Cu2O with Zn impurities at 10^18.5 cm⁻³, grown at 900 °C under conditions corresponding to 1 on a scale from anion-poor (0) to anion-rich (1) was studied in VASP (PBEsol with hybrid band edges), where its acceptor level equals 0.145 eV and its log10 of the compensating charge per cm³ equals 19.35. cubic GaN, doped with 10^16.5 cm⁻³ Mg, grown at 1000 °C with anion share 1 and 10^−1 bar of hydrogen, annealed at 900 °C was studied in VASP (PBEsol with hybrid band edges) (remark: hydrogen from H2 or its compound with the anion, whichever gives it the lower chemical potential), where its acceptor level equals 0.127 eV.